DFT results

Within LDA (VWN), a tantalum atom occupying a niobium lattice site in WC-type NbN (25% Ta) is found to have a density of states within about 0.4 eV of the Fermi level of 0.118 states/eV per atom.